Fe₂RhCo (110) [P4/mmm], 4.1 Å film
functional: PBEsol
workfunction: 4.87 eV